compound & space group & system & experiment & functional & remark & result \\
\hline
La4Pd2ThTe8 & Pm & - & - & r2SCAN+rVV10 & - & shear modulus 19 GPa; Young's modulus 52 GPa \\
orthorhombic Ba$_{3}$BeO$_{3}$(O$_{2}$) & Pma2, No. 28 & - & - & PBEsol & - & density 5.30 g/cm³; energy above competing phases 76 meV/atom \\
tetragonal Ti$_{2}$Ru$_{2}$Pt$_{2}$Al & I4/mmm, No. 139 & (001) surface plane, slab: large & - & r²SCAN & - & adsorption energy of F by r2SCAN -0.27 eV \\
vacancy-ordered double perovskite Cs2TeCl6 & Fm-3m & - & - & r²SCAN & - & shear modulus 7 GPa; Young's modulus 17 GPa \\
trigonal Li$_{4}$Sc$_{7}$Zr$_{10}$N$_{19}$ & P3m1, No. 156 & - & - & r²SCAN & - & bulk modulus 201 GPa \\
trigonal LiBa$_{2}$GaO$_{4}$ & P3$_{2}$21, No. 154 & - & - & r²SCAN & - & volume 16.4 Å³/atom \\
cubic Ni$_{2}$ZnGe & Fm$\bar{3}$m, No. 225 & - & - & PBEsol & - & shear modulus 42 GPa; Young's modulus 117 GPa \\
calcium hexafluorosilicate & Pn$\bar{3}$ & - & CaSiF6 (phase not stated): density 2.662 g/cm³ (290.7 K) & r²SCAN & - & density 2.64 g/cm³; cohesive energy 5.27 eV/atom \\
orthorhombic GaAlO$_{3}$ & Pna2$_{1}$, No. 33 & (001) surface plane & - & r²SCAN & may be polar & surface energy 1.61 J/m2 \\
Mo$_{6}$Ta$_{9}$CsN$_{18}$ & P$\bar{6}$2m & - & - & r2SCAN+rVV10 & - & net magnetic moment 0.00 μB/atom \\
trigonal Na$_{2}$SrBi$_{3}$ReO$_{13}$ & P$\bar{3}$, No. 147 & - & - & HSE06 & - & calculated least direct gap 2.78 eV; calculated band gap with spin-orbit coupling 2.72 eV \\
Cs3RbRa4Bi4Te4O24 & P-42m & - & - & r²SCAN & - & binding energy of a hydrogen-like donor 5.13 meV; orbital radius of a hydrogen-like donor 45.3 Å; static permittivity that screens a point charge 31.2 \\
triclinic Ba$_{23}$PbMo$_{8}$O$_{48}$ & P$\bar{1}$, No. 2 & - & - & HSEsol & - & volume 16.2 Å³/atom \\
D03 Fe3Co & Fm-3m & - & - & r²SCAN & - & bulk modulus 202 GPa \\
ThCr2Si2-type LuIr$_{2}$Si$_{2}$ & - & - & - & r²SCAN & - & density 12.78 g/cm³; energy above competing phases -76 meV/atom; cohesive energy 6.71 eV/atom; states at Fermi level 0.33 per eV per atom \\
orthorhombic Ge & Cmcm, No. 63 & - & - & r2SCAN+rVV10 & - & formation energy 0.12 eV/atom \\
triclinic Rb$_{3}$NbTeS$_{3}$ & P1, No. 1 & - & - & r2SCAN+rVV10 & - & bulk modulus 18 GPa \\
orthorhombic Ni$_{4}$ZnGa$_{3}$ & Cmmm, No. 65 & - & - & r²SCAN & - & bulk modulus 174 GPa \\
triclinic CsRbZn$_{8}$Sb$_{2}$Te$_{6}$O$_{32}$ & P$\bar{1}$, No. 2 & - & - & HSE06 & - & calculated band gap 2.59 eV \\
tetragonal Y$_{3}$PON$_{4}$ & I4/mcm, No. 140 & - & - & r²SCAN & - & calculated band gap 1.98 eV \\
rhombohedral Tc$_{3}$CoGe$_{4}$ & R3, No. 146 & - & - & r²SCAN & - & shear modulus 95 GPa; Young's modulus 244 GPa \\
monoclinic TiVO$_{4}$(OH) & P2$_{1}$/c, No. 14 & - & - & r2SCAN+U+rVV10 & - & bulk modulus 70 GPa \\
In4AsP3 & Amm2 & - & - & HSE06 with spin-orbit coupling & - & excess of the least direct gap over the band gap by HSE06 with spin-orbit coupling 0.00 eV; narrowing of HSE06's band gap by spin-orbit coupling 0.06 eV \\
monoclinic Ag$_{2}$Al$_{2}$TeS$_{3}$ & C2, No. 5 & - & - & G0W0 with spin-orbit coupling & - & calculated band gap 2.87 eV \\